r2SCAN meta-GGA predicts that intermetallic Ca3Au (010) in Pnma (9.7 Å thick film) has a work function of 2.68 eV.

DFT (PBEsol) gives scandium aluminum indium nitride (Sc3AlInN5) in P2/m a hole mass (harmonic mean over directions) of 0.453 m_e and an energy of mixing from Sc3In2N5 and Sc3Al2N5 in the R-3m structure of 41.24 meV/atom.

DFT (PBE) predicts that Sb incorporated on the Pb sublattice in B1 lead telluride (12.5% Sb doping) (remark: doubtful: the moment doesn't fit the electron count, so bands are partly filled on this k-mesh) has a net spin moment of the cell of 0.704 μB and a largest spin moment on one atom of 0.139 μB.

r2SCAN meta-GGA predicts that Hf6ZrTiN8 in Cm (remark: doubtful: it includes the strain energy of another functional's geometry) has a formation energy of -1.93 eV/atom.

DFT (PBEsol) gives the (11-20) surface of GaAlBi2 in P3m1 (6.7 Å film) an ionization energy of 4.54 eV.

HSE06@PBE gives wurtzite cadmium selenide a calculated smallest direct gap of 1.304 eV. As measured, CdSe (P63mc) has a band gap of 1.74 eV (α, 298 K).

r²SCAN+D3(BJ)-ATM gives a (11-20) slab of lithium niobite (LiNbO2) (4.3 Å thick film) an ionization energy of 2.97 eV.

DFT-LDA gives the (001) surface of TiO2(B) in C2/m (12.7 Å film) (remark: doubtful: the k-points may have missed a band edge, or a crossing of bands) a calculated smallest direct gap of 2.861 eV. Measurements on bulk TiO2 (anatase, I41/amd) find a smallest direct gap of 3.5 eV.

DFT (PBE) gives indium antimonide (001) in Pa-3 (11.9 Å thick film) an electron affinity of 4.17 eV. Experimentally, InSb (F-43m) has an electron affinity of 4.72 eV.

MACE-MPA-0 (machine-learned potential) gives magnesium chromium selenide (MgCr2Se4) in Fd-3m a formation energy of -0.73 eV/atom.

PW91 gives Bi substituting for Ge in SnGeSi2O8 in Cmmm (1 in 4) a largest spin moment on one atom of 0.185 μB.

r²SCAN+rVV10+SOC predicts that the neutral C vacancy in WC-type molybdenum monocarbide (36 atoms/cell) has a density of states within about 0.4 eV of the Fermi level of 0.242 states/eV per atom.